Computed values

## Pt5SnSb (space group P4/mmm, No. 123), at 6 GPa
rSCAN results
density of states within about 0.2 eV of the Fermi level: 0.389 states/eV per atom

## Na5BiO5 (space group C2/m, No. 12)
AM05 results
remark: doubtful: it includes the strain energy of another functional's geometry
formation energy: -1.3 eV/atom

## Sr3Mn2FeO9 (space group P3m1, No. 156)
TM results
remark: doubtful
density of states within about 0.4 eV of the Fermi level: 0.195 states/eV per atom
spin polarisation near the Fermi level: 59.51 %
largest spin moment on one atom: 2.990 μB

## BaAgPO4 (space group I-4)
HSE results
density: 4.215 g/cm³
mean distance to the nearest neighbour: 1.805 Å
lattice constant a: 5.791 Å
lattice constant c: 7.992 Å
mean distance from the O site to its first shell of neighbours: 1.539 Å